DFT results

compound & functional & d(C_ads–Rh_surf), shortest [Å] & d(H_ads–Rh_surf), shortest [Å] & longest C–C bond in the adsorbed species [Å] & C–H bond length in the adsorbate [Å] \\
\hline
C(CH3)CH2CH2CH2CH2 ring adsorbed on Rh(211) & rev-vdW-DF2 & 2.11 & 1.84 & 1.54 & 1.25 \\